First-principles data

[DFT (r2SCAN)] orthorhombic Al5NiPt4 [Cmmm, orthorhombic]: lattice parameter a = 4.230 angstrom, lattice parameter b = 21.16 angstrom, unit cell dimension c = 3.112 angstrom, theoretical density = 11.61 g/cm3, average nearest-neighbor distance = 2.582 angstrom, mean bond length at the Al site for 14-fold coordination = 2.801 angstrom
[DFT (r2SCAN)] monoclinic TiZr2N2 [C2/m, monoclinic]: lattice parameter a = 10.17 angstrom, lattice parameter b = 4.684 angstrom, unit cell dimension c = 6.219 angstrom, theoretical density = 6.348 g/cm3, average nearest-neighbor distance = 2.119 angstrom, angle between the a and c axes of the conventional cell = 114.2 °